Calculated properties

We ran Boltzmann equation in r2SCAN+U, with Ag's mass set to 27 on Ag2CrO2 [P-3m1] (temperature: 300, mass of: Ag, mass: 27.0) (remark: without scattering by electrons or spins; metallic, and in good metals electrons carry most of the heat; the lattice part leaves out scattering by electrons, so may be too high) and found that its r2SCAN+U Boltzmann-transport lattice thermal conductivity κ_lat at 300 K, averaged over x, y and z, with the mass of one element artificially changed is 13.85 W/mK, its κL along the highest-κL direction with one element's mass modified (BTE, r²SCAN+U, 300 K) is 18.16 W/mK, its lattice thermal conductivity along the least conductive direction at 300 K (BTE, r2SCAN+U, atomic mass of one element modified) is 5.22 W/mK, its ratio of highest to lowest directional lattice thermal conductivity at 300 K from the Boltzmann transport equation with r2SCAN+U and a modified atomic mass for one element is 3.48, its r2SCAN+U BTE mean phonon thermal conductivity κph at 300 K with no isotope disorder and the mass of one element substituted is 13.95 W/mK and its κ_lat(300 K) along the a axis from the BTE with r2SCAN+U force constants and mass substitution on one element is 18.16 W/mK.